DFT results

Crystal & Space group & Case & Theory & Average nearest-neighbor distance [Å] & Film thickness (nucleus to nucleus) [Å] & Minimum nearest-neighbour distance [Å] \\
\hline
TaP(1 1 0) surface & #109 & 5.9 Å thick layer & PBEsol & 2.457 & 4.865 & 2.354 \\
W$_{2}$MoSi$_{6}$(0 0 1) surface & #21 & 6.6 Å thick layer & PBEsol & 2.522 & 4.517 & 2.440 \\
YAl$_{2}$Ge$_{2}$(11$\bar{2}$0) surface & #164 & 4.2 Å thick layer & PBEsol & 2.598 & 2.569 & 2.521 \\
ordered CdS$_{0.6}$Se$_{0.4}$(11$\bar{2}$0) surface & #160 & 8.4 Å thick layer & PBEsol & 2.500 & 6.978 & 2.458 \\